Relaxed structures from a DFT study of the reaction CH3CH2I* → CH3CHI* + H* on Mo(110) precovered with 1.8 CH2CHCHCH2 per nm²

They can include metastable forms and reference structures, such as a clean host or a free molecule. Learned potentials proposed many of the starting structures, and made any amorphous part.

A slab (C8H12Mo64), relaxed in rev-vdW-DF2 with the first 32 atoms held:
84
Lattice="10.9074 0 0 -3.6358 10.2836 0 0 0 25" pbc="T T F"
Mo 0 0 6
Mo 2.727 0 6
Mo 5.454 0 6
Mo 8.181 0 6
Mo -0.909 2.571 6
Mo 1.818 2.571 6
Mo 4.545 2.571 6
Mo 7.272 2.571 6
Mo -1.818 5.142 6
Mo 0.909 5.142 6
Mo 3.636 5.142 6
Mo 6.363 5.142 6
Mo -2.727 7.713 6
Mo 0 7.713 6
Mo 2.727 7.713 6
Mo 5.454 7.713 6
Mo 0.909 1.285 8.226
Mo 3.636 1.285 8.226
Mo 6.363 1.285 8.226
Mo 9.089 1.285 8.226
Mo 0 3.856 8.226
Mo 2.727 3.856 8.226
Mo 5.454 3.856 8.226
Mo 8.181 3.856 8.226
Mo -0.909 6.427 8.226
Mo 1.818 6.427 8.226
Mo 4.545 6.427 8.226
Mo 7.272 6.427 8.226
Mo -1.818 8.998 8.226
Mo 0.909 8.998 8.226
Mo 3.636 8.998 8.226
Mo 6.363 8.998 8.226
Mo 0.024 0.017 10.428
Mo 7.256 2.572 10.439
Mo 9.971 2.559 10.42
Mo 1.8 2.556 10.484
Mo 4.523 2.586 10.489
Mo 0.929 5.139 10.473
Mo 3.618 5.123 10.459
Mo 6.371 5.137 10.452
Mo 9.08 5.141 10.492
Mo -2.71 7.717 10.469
Mo 0.007 7.711 10.459
Mo 2.734 7.728 10.462
Mo 5.47 7.691 10.461
Mo -0.891 10.275 10.456
Mo 1.823 10.279 10.471
Mo 4.559 10.274 10.479
Mo 4.572 6.406 12.549
Mo 0.968 1.228 12.559
Mo 3.644 1.28 12.62
Mo 6.366 1.279 12.609
Mo 9.046 1.276 12.576
Mo 5.476 3.813 12.583
Mo 8.149 3.882 12.626
Mo 1.83 6.457 12.604
Mo -1.743 8.961 12.595
Mo 0.913 9.011 12.632
Mo 3.632 9.02 12.645
Mo -0.022 3.833 12.675
Mo -0.914 6.431 12.654
Mo 6.374 9.018 12.663
Mo 2.68 3.903 12.768
Mo 7.23 6.449 12.767
C 9.677 0.018 14.552
C 9.569 3.777 14.576
C -0.258 4.773 14.596
C 2.241 5.178 14.603
C 5.866 6.454 14.594
C 5.461 8.95 14.605
H 1.96 6.273 14.713
H 4.739 6.413 14.674
H 8.901 0.798 14.755
H 8.561 4.229 14.774
C 1.107 4.274 14.769
C 6.376 7.814 14.758
H -0.487 5.841 14.857
H 4.384 8.828 14.889
H 10.593 0.2 15.131
H 9.714 2.88 15.189
H 6.269 5.672 15.249
H 3.111 5.005 15.25
H 1.239 3.386 15.398
H 7.263 7.966 15.383
